Calculated properties

We ran ωB97M-V/SMD//B3LYP-D4 on the third transition state in the aqueous cleavage of the Ge-Ge bond of Ge(OH)-Ge at a corner of a ten-atom cage cut from germanium and capped with H, as on a (111) face (a cluster model of germanium) by HF (3 further explicit waters, etchant at 1 mol/L, associative path; at this point: H transfer) and found that its intrinsic atomic orbital charge on the central Ge is 0.93 e and its intrinsic atomic orbital charge on the leaving Ge is -0.21 e.